Calculated properties

aqueous cleavage of the Si-O bond of SiF2-O in the ring SiF2O(SiH2O)3 (a cluster model of SiO2) by HF with H3O⁺, 3 additional explicit water molecules, 1 M preassociated etchant, associative pathway by LC-ωPBE-D3(BJ)/SMD//B3LYP-D4 (remark: this method missed its lab check) → activation free energy at 25 °C (largest rise from the reactants or any earlier minimum) 57.9 kJ mol⁻¹, log10 of the Eyring rate constant per bond (s⁻¹) at 25 °C and 1 M preassociated etchant 2.6
Si-Si bond cleavage in Si(SiH3)2(OH)-SiH3 (a cluster model of silicon) by HF2⁻ in aqueous solution, explicit solvation by 4 further H2O, 1 mol dm⁻³ etchant, by an associative mechanism by ωB97M-V/C-PCM//B3LYP-D4 (remark: this method missed its lab check) → activation free energy at 25 °C (largest rise from the reactants or any earlier minimum) 70.7 kJ mol⁻¹, log10 of the Eyring rate constant per bond (s⁻¹) at 25 °C and 1 M etchant 0.4
H3PO4-assisted hydrolysis of the Ge–Ge bond in the germanium cluster model Ge(GeH3)(OH)2-GeH3 in aqueous solution, 3 more waters included explicitly, 1 mol dm⁻³ etchant, proceeds directly with no adduct by ωB97M-V/SMD//B3LYP-D4 (remark: this method missed its lab check; ωB97M-V's barriers for Ge and SiGe are far above those from measured etch rates) → activation free energy at 25 °C (largest rise from the reactants or any earlier minimum) 142.9 kJ mol⁻¹, log10 of the Eyring rate constant per bond (s⁻¹) at 25 °C and 1 M etchant -12.2, log10 of the bimolecular Eyring rate constant per bond (L mol⁻¹ s⁻¹, 25 °C, dilute limit) -12.2
Si–Si bond-breaking reaction between HF2⁻ and SiH2(OH)-Si(SiH3)2GeH3, a cluster model for SiGe, in water, 3 extra explicit H2O, [etchant] = 1 M, associative alternative to the lowest pathway found by r2SCAN-D4/SMD//B3LYP-D4 (remark: this method missed its lab check; rough, as a constrained structure stands in for a saddle) → activation free energy at 25 °C (largest rise from the reactants or any earlier minimum) 80.4 kJ mol⁻¹